DFT results

We ran PBEsol on HSE06 geometries on Ta on Si's site in 4H-SiC (P63mc) (4H polytype, charge 0, spin 1/2, on the quasi-cubic site of Si, about C1 symmetry, nucleus: Si with 4 C at 1.85 to 1.89 Å, 3.18 Å from the atom with the most spin, mean of 2 alike) (remark: not fully relaxed; the isotropic part lacks core polarization) and found that its Si-29 contact hyperfine constant is -35.3 MHz and its anisotropic ²⁹Si hyperfine constant b (A∥ = a + 2b) is -1.43 MHz.

When S on Si's site next to Zn on Si's site in diamond cubic Si (Fd-3m) (charge +1, spin 1/2, about Cs symmetry, nucleus: Si with 4 Si at 2.35 to 2.36 Å, 3.81 Å from the atom with the most spin, mean of 2 alike, the lower in isotropic coupling's size of 2 such) is calculated with r2SCAN on HSE06 geometries (remark: probably depends on the cell's size; the isotropic part lacks core polarization), the Si-29 contact hyperfine constant is -5.07 MHz and the anisotropic ²⁹Si hyperfine constant b (A∥ = a + 2b) is -2.25 MHz.

When W at an interstitial site in zinc blende Si<sub>0.5</sub>Ge<sub>0.5</sub> (F-43m) (an ordered alloy, charge +1, spin 1/2, about C3v symmetry, nucleus: Si with 4 Ge at 2.39 to 2.41 Å, 4.6 Å from the atom with the most spin, mean of 6 alike) is calculated with HSE06 hybrid DFT (remark: sensitive to the k-mesh; the isotropic part lacks core polarization), the Si-29 contact hyperfine constant is 4.40 MHz and the anisotropic ²⁹Si hyperfine constant b (A∥ = a + 2b) is 0.28 MHz.

When a Ni atom occupying a Hf lattice site in zircon-type hafnium(IV) silicate (charge -2, spin 1, about C2v symmetry, nucleus: Si with 4 O at 1.61 to 1.63 Å, 2.71 Å from the atom with the most spin) is calculated with r2SCAN on HSE06 geometries (remark: the isotropic part lacks core polarization), the Si-29 contact hyperfine constant is 2.25 MHz and the anisotropic ²⁹Si hyperfine constant b (A∥ = a + 2b) is -0.64 MHz.

When a complex of a Hf atom occupying a Si lattice site and a Hf atom occupying a Si lattice site in β-trisilicon tetranitride (charge -1, spin 1/2, about C1 symmetry, nucleus: Si with 4 N at 1.67 to 1.76 Å, 2.99 Å from the atom with the most spin) is calculated with r2SCAN on HSE06 geometries (remark: the isotropic part lacks core polarization), the Si-29 contact hyperfine constant is -12.2 MHz and the anisotropic ²⁹Si hyperfine constant b (A∥ = a + 2b) is -0.44 MHz.